According to PBEsol, Sr4In2Au6Sn7Ge (I-42m) has a volume of 24.7 Å³/atom. At the PBEsol level, the Ca<sub>Eu</sub> defect in EuNiSi<sub>2</sub> (Cmcm) (site fraction 1/8) (remark: not the ground state) shows a ΔE<sub>sub</sub> of 0.54 eV. At the PBEsol level, a (110) film of Fe3PtNi2 (about 7 Å thick (on the ordered crystal's own axes), with Mn for the outermost Fe) shows an average distance from each atom to its closest neighbor of 2.467 Å, a thickness t measured between outermost atomic centres of 5.782 Å and a separation between a replacement atom and the closest atom in the rest of the thin film of 2.487 Å. At the LDA level, the TiRuRhZn (110) surface (F-43m) (t<sub>film</sub> = 8.5 Å) shows a DOS within ~0.2 eV of E<sub>F</sub> of 0.627 states/eV per atom. At the PET-OMAD-S (machine-learned potential) level, Pd<sub>2</sub>AuCu<sub>3</sub> (P4/mmm) (remark: without LO-TO splitting) shows a top zone-centre optical mode of 216 1/cm. According to r2SCAN, CaYS<sub>2</sub> (P6<sub>3</sub>/mmc) has a computed energy gap of 0.00 eV. At the HSE06 level, Cd<sub>2</sub>GaNO<sub>2</sub> (Cmc2<sub>1</sub>) shows a computed energy gap of 1.45 eV. According to r²SCAN+D4, the P<sub>As</sub> defect in TeAsI (C2/m) (site fraction 1/12) has a computed largest energy gap near the Fermi level of 0.615 eV and a computed energy gap between occupied and unoccupied states of 0.615 eV.